First-principles data

| formula | theory | density of states within about 0.2 eV of the Fermi level [states/eV per atom] |
|---|---|---|
| alpha-MoB | SCAN+rVV10 | 0.305 |